Formula, Symmetry, System, Theory, Volume [Å³ per atom]
CdCu2GeTe4, "I-4, no. 82", -3% biaxial strain parallel to (001), PBEsol, 27.5
PdNiPt5Si2, "I-4m2, no. 119", +1% biaxial strain parallel to (001), PET-MAD-S 1.6 (machine-learned potential), 16.0
SnAg2SrS3Se, "P1, no. 1", +0.75% [010] uniaxial strain, HSE06, 25.2
LuLaP2, "Imma, no. 74", -, r2SCAN, 24.6
LiZr4, "C2/m, no. 12", -, r2SCAN, 21.6
Ti6CoPt, I4/mmm, +1% biaxial strain in the (001) plane, r2SCAN, 15.7
SnHf4S5Se5, "P3m1, no. 156", -, rVV10, 24.5
Mn4Ir2Co, R-3m, -, PET-OMat-S (machine-learned potential), 14.7